Computed values

PtCoO2(0001) (R-3m) on Y2Si2O7(010) (C2/m) by r2SCAN+rVV10 (remark: this method failed a lab check: work of separation) => work of separation 1.75 J/m²
Hf5Te4(100) (I4/m) on Au2O3(010) (Fdd2) by r2SCAN+rVV10 => shortest distance across 1.84 Å, interface dipole -2.38 eV
Fm-3m Rb2Se(111) on Pa-3 SrN2O6(111) by r2SCAN+rVV10 with HSE06 band edges => valence offset (film less substrate) 4.78 eV, conduction offset (film less substrate) 1.63 eV
Y2C(0001) (R-3m) on MoS2(0001) (R3m) by r2SCAN+rVV10 => shortest distance across 2.68 Å, interface dipole -1.12 eV
Ta2C(0001) (P-3m1) on YPtSb(110) (F-43m) by r2SCAN+rVV10 (remark: this method failed a lab check: work of separation) => work of separation 3.32 J/m²
Ge3N4(10-10) (P31c)/SrMg2As2(10-11) (P-3m1) heterointerface by r2SCAN+rVV10 with HSE06 band edges => valence offset (film less substrate) -1.47 eV, conduction offset (film less substrate) 0.495 eV
Ir4Si5(10-1) (P2_1/m) on Cu(110) (Fm-3m) by r2SCAN+rVV10 => work of separation 3.30 J/m², shortest distance across 2.41 Å, contact potential 0.0876 eV
Ag contact on GaP(100) by r2SCAN => interface energy 1.05 J/m²
As2Te3(100) (C2/m)/Ge(100) (Fd-3m) heterointerface by r2SCAN+rVV10 with HSE06 band edges => valence offset (film less substrate) -0.505 eV, conduction offset (film less substrate) -0.511 eV
Pm-3m Sc3InN(100) on Pmc21 ScAlN2(010) [wurtzite (10-10)] by r2SCAN+rVV10 with HSE06 band edges (remark: this method failed a lab check: a barrier's change between two metals on one substrate) => electron barrier 1.35 eV, hole barrier 2.86 eV
Aea2 Si2CN4(100) on R-3m LiCoO2(0001) by r2SCAN+rVV10 => work of separation 1.21 J/m², shortest distance across 1.72 Å, interface dipole 3.80 eV
CdSe(11-20) (P6_3mc) on LaVO4(001) (P2_1/c) by r2SCAN+rVV10 => work of separation 0.542 J/m², shortest distance across 2.29 Å, interface dipole 0.294 eV